Simulation summary

compound  symmetry  case  functional  remark  result
TaSnS4  -  sheet  DFT (r2SCAN)  -  density of electronic states g(E) within roughly 0.4 eV on either side of the Fermi level 0.324 states/eV per atom
Zr4WC5  R-3m  -  WC  -  density of electronic states g(E) within roughly 0.4 eV on either side of the Fermi level 0.241 states/eV per atom
NiSi  Pmmn  -  DFT (r2SCAN)  -  density of electronic states g(E) within roughly 0.4 eV on either side of the Fermi level 0.253 states/eV per atom
TaW2Si6  C2/m  neutral W-site vacancy (V_W), 27-atom cell  r2SCAN+SOC  -  density of electronic states g(E) within roughly 0.4 eV on either side of the Fermi level 0.245 states/eV per atom
MnPtSb  P42/mmc  Cu atom occupying a Mn lattice site (Cu_Mn), 25% Cu  r2SCAN+rVV10  -  density of electronic states g(E) within roughly 0.4 eV on either side of the Fermi level 0.383 states/eV per atom; degree of spin polarisation around E_F -6.17 %; net μ_spin per cell 13.74 Bohr magnetons; largest local magnetic moment (spin contribution) 4.217 Bohr magnetons
LaNi2P2  I4/mmm  -  DFT-PBEsol  -  density of electronic states g(E) within roughly 0.4 eV on either side of the Fermi level 0.432 states/eV per atom
SrPt2  Fd-3m  -  optB88-vdW  -  density of electronic states g(E) within roughly 0.4 eV on either side of the Fermi level 0.548 states/eV per atom
HfOTe  P3m1  -  DFT-PBEsol  doubtful: the average over energy may be far from the value at the Fermi level itself, and can even change the other way  density of electronic states g(E) within roughly 0.4 eV on either side of the Fermi level 0.424 states/eV per atom
LaY2Se3  Immm  -  r2SCAN+rVV10  -  density of electronic states g(E) within roughly 0.4 eV on either side of the Fermi level 0.500 states/eV per atom
HfZr3N4  Pmmm  O substituting for N (site 3 of 3), 1 in 16  DFT (r2SCAN)  -  density of electronic states g(E) within roughly 0.4 eV on either side of the Fermi level 0.311 states/eV per atom
NbMoSe4  P-6m2  neutral Mo antisite on the Se site (Mo_Se) (next to 3 Mo), 24-atom cell  rev-vdW-DF2  -  density of electronic states g(E) within roughly 0.4 eV on either side of the Fermi level 0.571 states/eV per atom
ordered Hf0.2Zr0.8N  R-3m  neutral Hf antisite on the Zr site (Hf_Zr) (site 1 of 2), 30-atom cell  DFT-PBE  -  density of electronic states g(E) within roughly 0.4 eV on either side of the Fermi level 0.325 states/eV per atom
In2AlP3  P-3m1  neutral P-site vacancy (V_P) (next to 6 In), 24-atom cell  revTPSS  -  density of electronic states g(E) within roughly 0.4 eV on either side of the Fermi level 0.293 states/eV per atom
C15 CaAl2  Fd-3m  -  DFT (r2SCAN)  -  density of electronic states g(E) within roughly 0.4 eV on either side of the Fermi level 0.446 states/eV per atom
MoSiC2  P63mc  -  DFT-PBEsol  -  density of electronic states g(E) within roughly 0.4 eV on either side of the Fermi level 0.509 states/eV per atom
TaAl  R-3m  -  DFT-PBE  -  density of electronic states g(E) within roughly 0.4 eV on either side of the Fermi level 0.702 states/eV per atom
Mo3NbS4Se4  P3m1  As substituting for Se (site 1 of 4), 1 in 12  PBE+D3(BJ)  doubtful  density of electronic states g(E) within roughly 0.4 eV on either side of the Fermi level 0.311 states/eV per atom
TiV3Pd4Si4  Pm  -  DFT (LDA)  -  density of electronic states g(E) within roughly 0.4 eV on either side of the Fermi level 0.790 states/eV per atom; largest local magnetic moment (spin contribution) 0.006 Bohr magnetons
inverse perovskite Sc3AlC  -  -  DFT (r2SCAN)  -  density of electronic states g(E) within roughly 0.4 eV on either side of the Fermi level 0.266 states/eV per atom
Ge  P63/mmc  Ag substituting for Ge (site 1 of 2), 1 in 36  DFT (LDA)  -  density of electronic states g(E) within roughly 0.4 eV on either side of the Fermi level 0.455 states/eV per atom
CoTe  P63/mmc  -  DFT-PBEsol  doubtful: the average over energy may be far from the value at the Fermi level itself, and can even change the other way  density of electronic states g(E) within roughly 0.4 eV on either side of the Fermi level 0.849 states/eV per atom
TaWTe4  P-6m2  -  SCAN  -  density of electronic states g(E) within roughly 0.4 eV on either side of the Fermi level 0.430 states/eV per atom
Co3Ir  Pm-3m  -  DFT-PBEsol  -  density of electronic states g(E) within roughly 0.4 eV on either side of the Fermi level 1.554 states/eV per atom; degree of spin polarisation around E_F -5.42 %; Voigt–Reuss–Hill shear modulus 154.1 GPa; Young's modulus (Voigt–Reuss–Hill average) 376.9 GPa; largest local magnetic moment (spin contribution) 1.049 Bohr magnetons; ν_H 0.223
MnW  Pm-3m  -  SCAN  -  density of electronic states g(E) within roughly 0.4 eV on either side of the Fermi level 1.006 states/eV per atom; degree of spin polarisation around E_F 52.98 %; largest local magnetic moment (spin contribution) 1.751 Bohr magnetons
In4Te3  R-3m  -  DFT-PBEsol  -  density of electronic states g(E) within roughly 0.4 eV on either side of the Fermi level 0.419 states/eV per atom
In2GaAs2Sb  P3m1  neutral As antisite on the Sb site (As_Sb), 24-atom cell  revPBE  -  density of electronic states g(E) within roughly 0.4 eV on either side of the Fermi level 0.058 states/eV per atom
MgAl2  P-3m1  neutral Mg interstitial, 24-atom cell  revPBE  -  density of electronic states g(E) within roughly 0.4 eV on either side of the Fermi level 0.396 states/eV per atom
SrCuSb  P63/mmc  S atom occupying a Sb lattice site (S_Sb), 1 in 8  RPBE  doubtful  density of electronic states g(E) within roughly 0.4 eV on either side of the Fermi level 0.242 states/eV per atom
HfZrSe3Te  P3m1  neutral Hf-on-Zr antisite, 24-atom cell  revTPSS  -  density of electronic states g(E) within roughly 0.4 eV on either side of the Fermi level 0.185 states/eV per atom
BaMn2P2  I4/mmm  Se atom occupying a P lattice site (Se_P), 1 in 10  DFT (r2SCAN)  -  density of electronic states g(E) within roughly 0.4 eV on either side of the Fermi level 0.556 states/eV per atom; degree of spin polarisation around E_F -20.86 %; net μ_spin per cell 18.1 Bohr magnetons; largest local magnetic moment (spin contribution) 1.874 Bohr magnetons
W3PdGe2Si3  Fmm2  -  TPSS  -  density of electronic states g(E) within roughly 0.4 eV on either side of the Fermi level 0.538 states/eV per atom
Pd5AlI2  -  sheet  DFT (r2SCAN)  doubtful  density of electronic states g(E) within roughly 0.4 eV on either side of the Fermi level 0.400 states/eV per atom